DFT results

PET-OMat-S (machine-learned potential) run on monoclinic TiTaNb2W4 [C2/m, #12] (remark: without LO-TO splitting) finished: highest Γ-point phonon frequency = 267 cm-1
DFT (r2SCAN) run on trigonal Ta5VCN5 [P3m1, #156] finished: atomic volume = 10.5 A^3/atom
DFT (r2SCAN) run on monoclinic Pb3ZnSTe2Se [Pm, #6], uniaxially strained by +2.4% along [001] finished: strain energy = 1.440 meV atom⁻¹, uniaxial normal stress (compression negative) = 0.599 GPa
DFT (r2SCAN) run on tetragonal CuRh2Zn [I-4m2, #119] finished: theoretical density = 10.54 g/cc, mean distance to the closest neighbouring atom = 2.640 angstrom, a-axis length = 3.733 angstrom, unit-cell parameter c = 7.568 angstrom, ⟨d⟩ from the Cu site to its 12 NNs = 2.652 angstrom
DFT (LDA) run on tetragonal ordered Mg0.5Cd0.5Se [P-4m2, #115], (001)-plane biaxial strain: -2.4% finished: atomic volume = 26.5 A^3/atom
r2SCAN+SOC run on cubic NbZnCu4 [F-43m, #216] finished: average DOS within approximately ±0.2 eV of the Fermi level = 0.775 states/eV per atom
DFT (r2SCAN) run on Ti2Ga3N5 [Imm2] finished: bulk modulus B = 195 GPa
r2SCAN+rVV10 run on orthorhombic TaIrZn [Imm2, #44], lattice fixed to that of TaIrAu finished: average DOS within approximately ±0.2 eV of the Fermi level = 0.672 states/eV per atom, ⟨vF⟩ = 3.890 10⁵ m/s
DFT-PBEsol run on hexagonal CaZnSn [P63/mmc, #194], lattice fixed to that of BaZnSn finished: average DOS within approximately ±0.2 eV of the Fermi level = 0.363 states/eV per atom, unscreened plasma energy averaged over polarisation directions = 2.164 eV, Drude plasma frequency for light polarized in the basal plane = 2.394 eV, ωp ∥ c = 1.607 eV, ρ × λ (directional average) = 47.40 10⁻¹⁶ Ω m², (ρλ)_ab = 43.09 10⁻¹⁶ Ω m²
optPBE-vdW run on tetragonal Mo4VRu [P4/mmm, #123] finished: atomic volume = 15.2 A^3/atom
PET-OMat-S (machine-learned potential) run on Hf2GaBi3 [P-4m2] finished: atomic volume = 24.7 A^3/atom
DFT (r2SCAN) run on orthorhombic Ti3W3Si4 [Amm2, #38] finished: theoretical density = 9.229 g/cc, mean distance to the closest neighbouring atom = 2.469 angstrom, a-axis length = 3.434 angstrom, b lattice parameter = 9.225 angstrom, unit-cell parameter c = 9.173 angstrom, first-shell ⟨d⟩ at the W site = 2.567 angstrom